We ran r²SCAN on trigonal Tl2TeO3 [P-3m1, no. 164] and found that its density is 6.81 g/cc, its energy relative to the most stable decomposition products is 55 meV atom⁻¹ and its cohesive energy (E_coh) is 3.43 eV/atom.
We ran r²SCAN on rhombohedral Na7Pd3As [R3m, no. 160] (nonmagnetic calculation) and found that its density is 3.07 g/cc, its cohesive energy (E_coh) is 2.25 eV/atom and its N(EF) is 0.661 per eV per atom.
When orthorhombic RbBaLaTi3O9 [Pmn2_1, no. 31] is calculated with r²SCAN, the density is 5.73 g/cc, the energy relative to the most stable decomposition products is 20 meV atom⁻¹ and the cohesive energy (E_coh) is 6.41 eV/atom.
When rhombohedral Sr7Ag2Al12O24 [R3m, no. 160] is calculated with r²SCAN, the density is 3.00 g/cc, the energy relative to the most stable decomposition products is 82 meV atom⁻¹ and the cohesive energy (E_coh) is 5.92 eV/atom.
When tetragonal LiSmMnO4 [I4mm, no. 107] is calculated with r²SCAN, the density is 5.83 g/cc and the energy relative to the most stable decomposition products is 127 meV atom⁻¹.
We ran r²SCAN on trigonal LiAgPdCl6 [P312, no. 149] and found that its density is 3.79 g/cc and its cohesive energy (E_coh) is 2.69 eV/atom.
We ran r²SCAN+rVV10 on rhombohedral Ca4BiAsI2 [R-3m, no. 166] and found that its density is 4.44 g/cc, its energy relative to the most stable decomposition products is 32 meV atom⁻¹ and its cohesive energy (E_coh) is 3.66 eV/atom.
We ran r²SCAN+rVV10 on hexagonal KZnAs [P6_3/mmc, no. 194] and found that its density is 3.87 g/cc, its energy relative to the most stable decomposition products is -100 meV atom⁻¹ and its cohesive energy (E_coh) is 2.48 eV/atom.
We ran r²SCAN on tetragonal HgCd(SCN)4 [I-4, no. 82] and found that its density is 3.16 g/cc, its energy relative to the most stable decomposition products is 306 meV atom⁻¹ and its cohesive energy (E_coh) is 4.35 eV/atom. Experimentally, it has a density of 3.254 g/cm³ (tetragonal, X-ray density).
We ran r²SCAN on cubic Hf3ZrN4 [Pm-3m, no. 221] and found that its density is 12.11 g/cc, its cohesive energy (E_coh) is 7.38 eV/atom and its N(EF) is 0.31 per eV per atom.
We ran r²SCAN on perovskite CaSnO3 and found that its density is 5.55 g/cc and its cohesive energy (E_coh) is 5.27 eV/atom. When CaSnO3 (Pnma) is measured, the density is 5.572 g/cm³ (perovskite type, X-ray cell volume).
When ABW-type LiZnAsO4·H2O is calculated with r²SCAN, the density is 3.29 g/cc, the energy relative to the most stable decomposition products is 15 meV atom⁻¹ and the cohesive energy (E_coh) is 4.02 eV/atom.
When Sc2NF2 [P-3m1] is calculated with r²SCAN+rVV10, the density is 3.94 g/cc, the energy relative to the most stable decomposition products is 6 meV atom⁻¹, the cohesive energy (E_coh) is 6.19 eV/atom and the N(EF) is 0.24 per eV per atom.
When orthorhombic NaTh2Se6 [Pmm2, no. 25] is calculated with r²SCAN+rVV10, the density is 6.40 g/cc, the energy relative to the most stable decomposition products is 17 meV atom⁻¹, the cohesive energy (E_coh) is 4.96 eV/atom and the N(EF) is 0.08 per eV per atom.
We ran PBEsol on Sr2Au9 [Pmmm] and found that its density is 13.64 g/cc and its N(EF) is 0.28 per eV per atom.
We ran r²SCAN on cubic Nb6Mo2C7 [P4_332, no. 212] and found that its density is 7.81 g/cc, its energy relative to the most stable decomposition products is 76 meV atom⁻¹, its cohesive energy (E_coh) is 7.36 eV/atom and its N(EF) is 0.46 per eV per atom.
When cubic CsPbF3 [Pm-3m, no. 221] is calculated with r²SCAN, the density is 5.84 g/cc, the energy relative to the most stable decomposition products is 12 meV atom⁻¹ and the cohesive energy (E_coh) is 3.92 eV/atom. In experiments on it, the density is 6 g/cm³.
When CaZnSi2O6 clinopyroxene is calculated with r²SCAN+rVV10, the density is 3.90 g/cc, the energy relative to the most stable decomposition products is -7 meV atom⁻¹ and the cohesive energy (E_coh) is 5.99 eV/atom.
We ran r²SCAN+rVV10 on monoclinic NaYCl4 [P2/c, no. 13] and found that its density is 2.63 g/cc, its energy relative to the most stable decomposition products is 9 meV atom⁻¹ and its cohesive energy (E_coh) is 4.30 eV/atom.
When cubic ThPaSbTe [F-43m, no. 216] is calculated with r²SCAN+rVV10, the density is 10.71 g/cc, the cohesive energy (E_coh) is 5.55 eV/atom and the N(EF) is 0.685 per eV per atom.
When rhombohedral Zr2AsS [R-3m, no. 166] is calculated with r²SCAN+rVV10, the density is 6.36 g/cc, the energy relative to the most stable decomposition products is 161 meV atom⁻¹, the cohesive energy (E_coh) is 5.99 eV/atom and the N(EF) is 0.40 per eV per atom.
When h-YInO3 is calculated with r²SCAN, the density is 5.97 g/cc, the energy relative to the most stable decomposition products is 4 meV atom⁻¹ and the cohesive energy (E_coh) is 5.87 eV/atom.
We ran r²SCAN+rVV10 on trigonal HgIn [P-3m1, no. 164] and found that its density is 10.41 g/cc, its cohesive energy (E_coh) is 1.69 eV/atom and its N(EF) is 0.357 per eV per atom.
We ran PBEsol on Pt4AgCdP [P4/mmm] and found that its density is 15.64 g/cc and its N(EF) is 0.26 per eV per atom.